formula & space group & system & functional & result & observed \\
\hline
trigonal CoNi2Si6 & P-3m1, #164 & uniaxially strained by +1.2% along [0001] & DFT-PBEsol & lattice constant a 3.773 Å; lattice constant c 9.351 Å; density 4.966 g/cm³; mean distance to the nearest neighbour 2.298 Å; shortest distance from Co to its first shell of neighbours 2.280 Å; longest distance from Co to its first shell of neighbours 2.301 Å & - \\
B2 cesium chloride & - & ε_biax = +1.5% in the (110) plane, all other strains zero & HSE06@PBE & theoretical smallest direct gap 6.143 eV & unstrained CsCl (CsCl type, Pm-3m): band gap = 8.3 eV (mostly low-temperature values) \\
triclinic ZrTi2Si3O12 & P1, #1 & - & HSE03 & theoretical smallest direct gap 5.635 eV & - \\
Fe2CoPt & Immm & - & DFT-PBE & energy of formation -0.04 eV per atom & - \\